With RPBE//r²SCAN+rVV10, we obtain for the reaction PH3(g) → PH2* + H* (dissociative adsorption) at the two atoms of one dimer (bare Si and bare Si) on clean Si(001)-2×1, strained by −3.0% in its plane (2.22 nm² cell) (remark: r2SCAN+rVV10 missed its lab check on barriers) a barrier height referenced to the adsorbed state of 0.72 eV, a transition-state energy relative to the separated reactants of 0.04 eV and a reverse barrier height E<sub>b</sub>,rev of 1.69 eV.
Calculations on the etch step (*O)3Si(OH) + HF(g) → (*O)3SiF + H2O(g) (HF replacing OH) on amorphous SiO<sub>2</sub> surface with an OH density of 4.1 nm⁻² (Si site, starting Si-O bonds (Å): 1.59, 1.61, 1.64, 1.65, cell 1.45 nm²) with rev-vdW-DF2//r²SCAN+rVV10 (remark: r2SCAN+rVV10 missed its lab check on barriers; a lower path may exist; one patch of a glass that a learned potential made; one site of one small amorphous model; the surface is metastable, as it has a lower form) yield an E(TS) − E(adsorbed state) of 1.45 eV, a transition-state energy relative to the separated reactants of 0.75 eV and an activation energy of the reverse reaction, measured from the adsorbed products of 1.48 eV.